First-principles data

C₁₄H₁₄AgN₅O₃ in P2/c, no. 13 was studied in r²SCAN+rVV10, where its calculated minimum direct energy gap equals 1.97 eV. tetragonal Cl4 Cr1 Rb2 in I4/mmm was studied in HSE06, where its calculated minimum direct energy gap equals 1.93 eV. Within HSE06, triclinic Ba1 N3 W1 in P1 is found to have a calculated minimum direct energy gap of 2.55 eV, a calculated band gap including spin-orbit coupling of 2.02 eV and a calculated min. direct gap (incl. SOC) of 2.45 eV. orthorhombic Ba1 Cu1 S3 Y1 in Cmcm was studied in HSE06, where its calculated minimum direct energy gap equals 2.37 eV and its calculated band gap including spin-orbit coupling equals 2.11 eV. Within r²SCAN+U, monoclinic Cl5 Fr1 U1 in C2/m is found to have a calculated minimum direct energy gap of 1.95 eV and a calculated band gap including spin-orbit coupling of 1.80 eV. Within r²SCAN+rVV10, LiSbOS in Pca21 is found to have a calculated minimum direct energy gap of 1.64 eV and a calculated band gap including spin-orbit coupling of 1.61 eV. hexagonal Cs1 O2 Y1 in P6$_3$/mmc was studied in HSE06, where its calculated minimum direct energy gap equals 4.50 eV and its calculated band gap including spin-orbit coupling equals 4.21 eV. When WO3 (P21/c) is measured, the smallest direct gap is 3.5 eV (direct optical gap, photoelectrochemical) and the band gap is 2.8 eV (n-type). Within GW (G0W0 from r²SCAN), WO3 in Im-3 is found to have a calculated minimum direct energy gap of 1.89 eV, a spectral weight of the quasiparticle peak at the VBM of 0.70, a Z$_{CBM}$ of 0.78, a calculated band gap including spin-orbit coupling of 1.70 eV and a calculated min. direct gap (incl. SOC) of 1.72 eV. Within HSE06, monoclinic Co3 Mg1 Sb3 V2 in Cc is found to have a calculated minimum direct energy gap of 1.34 eV, a calculated band gap including spin-orbit coupling of 1.33 eV and a calculated min. direct gap (incl. SOC) of 1.34 eV. Within HSE06, orthorhombic K3 Mo3 O12 Sc1 in Pca2$_1$ is found to have a calculated minimum direct energy gap of 5.58 eV and a calculated band gap including spin-orbit coupling of 5.55 eV. Within HSE06, monoclinic Eu1 O16 Pd2 S4 in C2/m is found to have a calculated minimum direct energy gap of 0.32 eV. Within HSE06, rhombohedral Cd2 Lu1 O6 Sb1 in R3 is found to have a calculated minimum direct energy gap of 3.42 eV, a calculated band gap including spin-orbit coupling of 3.41 eV and a calculated min. direct gap (incl. SOC) of 3.41 eV.